Calculated properties

Ru(cyclo[CH2CHCHCHCHCH])(PhEt) adsorbed on Ru(10-15), PhEt: ethylbenzene; rev-vdW-DF2 (remark: some starts fell apart, so it may be short-lived); net adsorbate charge (Bader partitioning of the electron density) -0.86 e; work-function difference between the surface with and without the adsorbate, one adsorbate per 1.69 nm² -0.91 eV; maximum harmonic vibrational wavenumber of the adsorbate 3054 cm-1